DFT results

spinel AgIn5S8 | HSE | calculated minimum direct band gap: 1.01 eV
Sc3Al5O12 (space group Ia-3d, No. 230) | r2SCANh, of the electrons alone, at long wavelengths | optical anisotropy Δn: 0.000 | refractive index: 1.884
Zr6Tc5Au (space group P-3m1, No. 164) | r²SCAN | modulus of rigidity: 71 GPa | modulus of elasticity: 188 GPa
TaNbCu2Al2 (space group Amm2) | r²SCAN | modulus of rigidity: 107 GPa | modulus of elasticity: 267 GPa
Zr4SiC3 (space group P63/mmc, No. 194) | r²SCAN | atomic volume: 14.7 Å³ per atom
ZrGe2O6 (space group P42/mnm, No. 136), temperature: 900, bands: hse06, carriers: holes, doping: 19 | perturbation theory (r2SCAN) | high-frequency dielectric constant ε∞ used in the AMSET calculation: 4.3
Ho5NiPb3 (space group P63/mcm), wavelength: 300, thickness: 10 | GGA-PBEsol | colour coordinate b*: -3 | chroma √(a*² + b*²): 4 | flat-surface solar absorptance: 47 % | luminous transmittance in daylight (10 nm film): 26 % | spectral bandwidth of optical hyperbolicity: 0.00 eV | reflectance contrast between polarisations at 300 nm: 4 points
Pb3TiO5 (space group P21) | a fit to the RPA's screening (on r2SCAN's bands) | range-separation parameter: 1.28 Å⁻¹
Li4Cr5Ti3O16 (space group P2/m, No. 10) | r2SCAN+U, Reuss's bound at 300 K | Reuss bound on the bulk modulus at T = 300 K calculated with r²SCAN+U: 131.8 GPa
SrCa2P2(0001) surface (space group P-3m1, No. 164) | r²SCAN | surface energy γ: 0.56 J/m^2
Mg4CdS5 (space group I-4m2) | r²SCAN | static dielectric constant ε0: 6.7
Sm2MgPtO6 (space group P21/c, No. 14) | r²SCAN | modulus of rigidity: 76 GPa | modulus of elasticity: 199 GPa